Formula  Symmetry  Case  Theory  Remark  Result
clean (110) surface of tungsten  -  bis(ethylcyclopentadienyl)ruthenium adsorbed on a full inhibitor layer of bis(dimethylamino)dimethylsilane (bound by SiMe2(NMe2)2 → SiC4H12N* + C2H6N*; 1.3 per nm²), surface cell area 1.48 nm²  r2SCAN+rVV10  not checked against measurements  molecular adsorption energy (negative if bound) -0.77 eV
gas-phase reaction Al(CH3)3 → Al(CH3)2 + CH3  -  -  rev-vdW-DF2//PBE0-D3(BJ)  not checked against measurements  reaction enthalpy at 298 K 328.7 kJ/mol
perovskite cell of 8 CaTiO3 units with 7 of its titanium atoms replaced by zirconium  -  P-1, one SQS, σij = 0  r2SCAN+rVV10  not checked against measurements  effective coordination number of Zr 6; largest displacement of Zr from its ideal site 0.00 Å; mean bond length of Ti 1.992 Å; shortest bond of Ti 1.987 Å; effective coordination number of Ti 6; largest displacement of Ti from its ideal site 0.00 Å
adsorbed WCl5 on clean CoSi2(111) with a Si–Co–Si triple layer as the outermost layer  -  coverage 0.91 per nm², reacted: split into WCl2 (on Co and Si), 2 × Cl (on Si) and Cl (on Co and Si), 3 W-Cl bonds opened  r2SCAN+rVV10  not checked against measurements; other products may be lower  reactive adsorption energy from the gas (negative if exothermic) -4.73 eV
O-covered Mo(110) (0.50 ML, threefold sites, 2×1)  -  surface Mo atom (bonded to H, O and 10 Mo, and to C of the adsorbate; 1.2 Å below the adsorbate-free surface's top heavy atom) beside reacted InMe3 (split into CH3In (on Mo) and 2 × CH3 (on Mo)), at a coverage of 0.89/nm²  r2SCAN+rVV10  other products may be lower  bond length Mo-H 2.09 Å; bond length Mo-O 2.10 Å; shortest bond length Mo-Mo 2.63 Å; longest bond length Mo-Mo 3.20 Å; bond length Mo-C (to the adsorbate) 2.50 Å
gaseous HfCl3(O2CH)⁻  -  doublet, anion of: trichloro(formato)hafnium  ωB97X-D3(BJ)  -  shortest Hf-Cl distance (center to ligand) 2.416 Å; longest Hf-Cl distance (center to ligand) 2.440 Å; shortest Hf-O distance (center to ligand) 2.281 Å; longest Hf-O distance (center to ligand) 2.294 Å; smallest Cl-Hf-Cl angle 93 degrees; largest Cl-Hf-Cl angle 174 degrees
ZnInGaO4 (IGZO)  R3m  P_O defect, ordered crystal model, O site in a 3 Ga/1 Zn coordination shell, off-centre relaxation of P, defect charge q = +1, N_def = 1×10^20 cm^-3, phonon-electron scattering omitted  HSE06 (partly with r2SCAN force constants) + T-matrix and Boltzmann transport  the same calculation in r2SCAN missed its lab check on dopants that give free carriers; the defect's scattering is probably a little low; the real, disordered material conducts heat much less well  mean phonon-defect scattering rate from the force-constant change alone (0.5 THz) 0.047 ns⁻¹; mean phonon-defect scattering rate from the force-constant change alone (1 THz) 0.95 ns⁻¹; mean phonon-defect scattering rate from the force-constant change alone (1.5 THz) 7.7 ns⁻¹; mean phonon-defect scattering rate from the force-constant change alone (2 THz) 57 ns⁻¹; mean phonon-defect scattering rate from the force-constant change alone (3 THz) 76 ns⁻¹; mean phonon-defect scattering rate from the force-constant change alone (4 THz) 120 ns⁻¹
one NO molecule on free-standing monolayer h-BN with a triangular nine-atom hole (six B and three N) whose 9 rim atoms each carry one H  -  in its physisorption well on the way out  HSE06-D3(BJ) on r2SCAN+rVV10 geometries  -  net spin moment 1 μB; computed gap between the filled and empty levels at Γ (in a periodic sheet of 96 atoms) 2.64 eV
gaseous P(OH)3  -  name: trihydroxyphosphine  ωB97M-V without VV10//ωB97X-D3(BJ)  not checked against measurements  mean static electronic polarizability 5.99 Å³
otherwise Cl-passivated Si(001)-2×1 surface with rebonded SB steps  -  reaction CH3* + H* → CH4(g) (recombinative desorption) at two neighbouring rebonded atoms at a step's foot (Si-CH3 and Ge-H), 4.73 nm² supercell  RPBE//r2SCAN+rVV10  not checked against measurements  reaction energy (to the separated products) 1.39 eV; reaction energy (to the adsorbed products, before desorption) 1.34 eV; desorption energy of the gaseous product 0.04 eV
Zr (zirconium)  P6_3/mmc  Co impurity  PBEsol on r2SCAN geometries  the same calculation in r2SCAN missed its lab check; this route is in doubt  equilibrium activation energy of diffusion as an interstitial, from its most stable site 0.35 eV
m-hafnium(IV) oxide  -  Sn_Hf-H_i, charge 0, spin 1/2, about C1 symmetry, nucleus: O with 3 Hf at 2.12 to 2.22 Å and 1 Sn at 2.34 Å, 2.34 Å from the atom with the most spin  HSE06  this charge is never the stable one  net p spin on the atom (in its PAW sphere) 0.039 electrons
gas-phase dissociative electron attachment e⁻ + As(tBu)Cl2 → AsCl2⁻ + tBu  -  -  B2GP-PLYP-D3(BJ)//ωB97X-D3(BJ)  not checked against measurements; a ground state's spin is unsure  thermochemical threshold energy at 0 K 0.79 eV
gaseous Ti(O)H2  -  name: dihydridooxotitanium  binary-encounter-Bethe (BEB) theory on Hartree-Fock orbitals with an ωB97M-V threshold  not checked against measurements; Hartree-Fock's electronic state may differ from DFT's  total electron-impact ionization cross section at 100 eV 5.78 Å²; total electron-impact ionization cross section at 200 eV 4.73 Å²; total electron-impact ionization cross section at 500 eV 2.87 Å²; total electron-impact ionization cross section at 1000 eV 1.77 Å²
Hf0.5Zr0.5O2/SiO2 on Si(001)  -  Si atom (bonded to 4 O at 1.60 to 1.63 Å; 2.5 Å into the amorphous SiO2 from the SiO2/Hf0.5Zr0.5O2 interface nearest the channel's upper face) in a stack  HSE06  one small model of the interface  intrinsic-atomic-orbital (IAO) charge of Si (ground state) 1.83 e
(010) surface of fluorinated β-Ga2O3, 11.6 F atoms/nm²  -  reaction Ga(hfac)3* → Ga vacancy + Ga(hfac)3(g) at a top Ga atom (originally bonded to 3 F and 2 O), 1.37 nm² supercell  rev-vdW-DF2//r2SCAN+rVV10  not checked against measurements; a state may be metastable; crowded by its periodic images; the surface is metastable, as it has a lower form  desorption energy of the etch product 1.88 eV
reaction acac* → CH3C(CH)O* + CH3CO* on Ir(211)  -  acac: acetylacetonate  r2SCAN+rVV10//rev-vdW-DF2  the same calculation in rev-vdW-DF2 missed its lab check  activation barrier from the adsorbed reactant 0.68 eV
breakdown of CH2NH2 already adsorbed on Al-terminated θ-CuAl2(001) into co-products CH2* and NH2*  -  -  r2SCAN+rVV10//rev-vdW-DF2  not checked against measurements  reaction energy (each species adsorbed separately) -1.73 eV
bare NiSi(010), in the setting Pnma, whose b is the shortest axis  -  reacted MgCp2 (split into C5H5Mg (on Ni) and C5H5 (on Ni and Si)), coverage 0.89 per nm²  r2SCAN on r2SCAN+rVV10 geometries  the thin slab distorts; the surface is metastable, as it has a lower form; other products may be lower  work function with the adsorbate 4.27 eV
non-crystalline In–Ga–Zn oxide with [In]:[Ga]:[Zn] = 5:1:6  -  Zn atom (bonded to 4 O at 1.88 to 2.05 Å), pristine structure from quench run 1  LAK on r2SCAN geometries  such values missed their lab check; a learned potential made the glass; the sign means little, as η is near 1  quadrupole coupling C_Q of ⁶⁷Zn 22.8 MHz
diffusion of the Al vacancy along the (10-14) twin boundary in corundum Al2O3  -  in the -3 charge state  DD-PBE0  not checked against measurements; no finite-size charge correction; the two grains differ in potential  migration barrier (along [-12-10]) 1.77 eV; migration barrier (along [-2021]) 2.18 eV; migration barrier in the easiest direction minus the bulk's -0.47 eV
gas-phase dissociative electron attachment e⁻ + ZrMe4 → ZrMe3 + CH3⁻  -  -  ωB97M-V//ωB97X-D3(BJ)  not checked against measurements  thermochemical threshold energy at 0 K 3.18 eV
anatase polymorph of TiO2 with 2 O-site vacancies and substitution of 2 Ti by Ca per 8 formula units  -  minimum-energy configuration among those examined, no residual stress, sp. gr. P-1, anatase parent-cell axes (a ≤ b)  LDA  the same calculation in r2SCAN+rVV10 missed its lab check; the anatase cell is probably only metastable; the anatase cell is partly reconstructed  soft-mode frequency along a 258 cm-1; soft-mode frequency along b 582 cm-1; soft-mode frequency along c 307 cm-1; soft-mode share of the ionic permittivity along a 0.10; soft-mode share of the ionic permittivity along b 0.21; soft-mode share of the ionic permittivity along c 0.12
zinc blende GaN co-doped with 25% Zn and 25% Zr on the cation sites  -  zero pressure, one Ga24Zn12Zr12N48 SQS  LDA  not checked against measurements  energy relative to the wurtzite phase 35.9 meV per formula unit